{"compound": "ReO3-type aluminium fluoride", "method": "r2SCAN", "D_calc [g/cm3]": 3.00, "signed distance to the hull of all other phases (positive above) [meV atom⁻¹]": 10, "cohesive energy Ec [eV atom⁻¹]": 5.42, "experiment": "AlF3 (R-3c): cohesive energy = 5.35 eV per atom (heats of formation); AlF3 (trigonal, R-3c): density = 3.1 g/cm³"}
{"compound": "tetragonal MgZnSi₂P₄", "space_group": "No. 82", "method": "r²SCAN+rVV10", "D_calc [g/cm3]": 2.83, "signed distance to the hull of all other phases (positive above) [meV atom⁻¹]": 17, "cohesive energy Ec [eV atom⁻¹]": 3.85}
{"compound": "Cs2InBr5", "space_group": "I4mm", "method": "r²SCAN+rVV10", "D_calc [g/cm3]": 4.04, "signed distance to the hull of all other phases (positive above) [meV atom⁻¹]": 41, "cohesive energy Ec [eV atom⁻¹]": 3.00}
{"compound": "rhombohedral barium chromium sulfide (Ba₃Cr₂S₆)", "space_group": "No. 167", "method": "r2SCAN", "D_calc [g/cm3]": 4.48, "signed distance to the hull of all other phases (positive above) [meV atom⁻¹]": 26, "cohesive energy Ec [eV atom⁻¹]": 4.60}
{"compound": "Sc3SbSe2", "space_group": "P-3m1", "method": "r2SCAN", "D_calc [g/cm3]": 5.22, "signed distance to the hull of all other phases (positive above) [meV atom⁻¹]": 39, "cohesive energy Ec [eV atom⁻¹]": 4.85, "density of states at the Fermi level [per eV per atom]": 0.51}
{"compound": "monoclinic monocalcium aluminate", "space_group": "No. 11", "method": "PBEsol", "D_calc [g/cm3]": 3.63, "signed distance to the hull of all other phases (positive above) [meV atom⁻¹]": -23, "experiment": "CaAl2O4 (P21/c): density = 2.98 g/cm³ (printed as relative density)"}
{"compound": "tetragonal intermetallic ErCu₂Ga₂", "space_group": "No. 129", "method": "r2SCAN", "D_calc [g/cm3]": 8.74, "signed distance to the hull of all other phases (positive above) [meV atom⁻¹]": 7, "density of states at the Fermi level [per eV per atom]": 0.44}
{"compound": "monoclinic aluminum tantalum selenide (AlTa₂Se₆)", "space_group": "No. 12", "method": "r²SCAN+rVV10", "D_calc [g/cm3]": 6.86, "signed distance to the hull of all other phases (positive above) [meV atom⁻¹]": 53, "cohesive energy Ec [eV atom⁻¹]": 4.93, "density of states at the Fermi level [per eV per atom]": 0.33}
{"compound": "hexagonal titanium selenide (Ti₃Se₄)", "space_group": "No. 176", "method": "r2SCAN", "D_calc [g/cm3]": 5.00, "signed distance to the hull of all other phases (positive above) [meV atom⁻¹]": -31, "cohesive energy Ec [eV atom⁻¹]": 4.82, "density of states at the Fermi level [per eV per atom]": 0.38}
{"compound": "triclinic copper vanadium oxide (CuV₆O₁₅)", "space_group": "No. 1", "method": "r²SCAN+U", "D_calc [g/cm3]": 3.86, "signed distance to the hull of all other phases (positive above) [meV atom⁻¹]": 17, "density of states at the Fermi level [per eV per atom]": 0.21}
{"compound": "monoclinic strontium copper neptunium sulfide (Sr₂Cu₂NpS₅)", "space_group": "No. 12", "method": "r2SCAN", "D_calc [g/cm3]": 5.35, "signed distance to the hull of all other phases (positive above) [meV atom⁻¹]": -54, "cohesive energy Ec [eV atom⁻¹]": 4.74}
{"compound": "hexagonal intermetallic CaHgSn", "space_group": "No. 186", "method": "r2SCAN", "D_calc [g/cm3]": 7.56, "signed distance to the hull of all other phases (positive above) [meV atom⁻¹]": -44, "cohesive energy Ec [eV atom⁻¹]": 2.53, "density of states at the Fermi level [per eV per atom]": 0.12}